Calculated properties

1. MnIn2TiO6 (P-6m2), -1% uniaxial strain along [11-20]: DFT (LDA) largest spin moment on one atom 3.117 μB, energy relative to the unstrained cell 0.768 meV/atom, uniaxial stress, positive in tension -1.941 GPa
2. Mg2SiO4 (magnesium orthosilicate) (I4/mmm): DFT-PBE lattice constant a 3.502 Å, lattice constant c 10.73 Å, density 3.552 g/cm³, mean distance to the nearest neighbour 1.823 Å, shortest distance from Mg to its first shell of neighbours 1.960 Å, longest distance from Mg to its first shell of neighbours 1.960 Å [experiment: Mg2SiO4 (Pnma): density 3.2 g/cm³ (theoretical density)]
3. Sr3BiCoO6 (R-3c): PBE+U lattice constant a 9.744 Å, lattice constant c 11.65 Å
4. Cd4SSe2Te (Pm), ε_biax = +2.25% in the (010) plane: DFT-PBEsol volume 29.2 Å³ per atom